r²SCAN predicts that Ba2CoAu [R3m] (lattice fixed to that of Ba2IrAu) has a net magnetic moment μ of 0.4 μB/atom. HSE gives Hg2Mn2SeTe3 [P3m1] a net magnetic moment μ of 1.2 μB/atom. GGA-PBEsol gives LaY2Co4Sn2 [C2/m] a net magnetic moment μ of 0.1 μB/atom. HSE predicts that VMn2GaO6 [R3] (+1.6% biaxial strain in the (0001) plane) has a net magnetic moment μ of 1.0 μB/atom. r²SCAN gives MgV2P2O10 [C2/m] (+2% uniaxial strain along [010], other dimensions held) a net magnetic moment μ of 0.1 μB/atom. HSE predicts that hcp Co [P63/mmc] (-0.8% uniaxial strain along [1-100]) has a net magnetic moment μ of 1.8 μB/atom. As measured, unstrained Co (hexagonal, P63/mmc) has a saturation moment per atom of 1.71 μB (low temperature). LDA+U predicts that H4NiO2F2 [C2/m] has a net magnetic moment μ of 0.2 μB/atom. r²SCAN predicts that Mn4CoRh7Al4 [P-43m] (lattice fixed to that of Mn4CoCu7Al4) has a net magnetic moment μ of 1.0 μB/atom. PBE0-1/3 gives SrBiFeNbO6 [R3] (biaxially strained by -1.5% in the (0001) plane) a net magnetic moment μ of 0.4 μB/atom. WC predicts that MnTiF6 [Fm-3m] has a net magnetic moment μ of 0.6 μB/atom. GGA-PBEsol predicts that UAs2 [Pnma] (biaxially strained by +1.2% in the (100) plane) has a net magnetic moment μ of 0.7 μB/atom. SOGGA11 predicts that FeAlSn [I4mm] has a net magnetic moment μ of 0.3 μB/atom.